Calculated properties

* α-MoB2 [P6/mmm], Al substituting for Mo, 1 in 8: HSE06 hybrid DFT (remark: doubtful: it includes the strain energy of another functional's geometry) substitution energy 0.34 eV